Simulation summary

r²SCAN predicts that Er4Y3Ir2Po2 (space group Imm2) (element: F) has a magnitude of the volume change per added F atom of 5.1 Å³.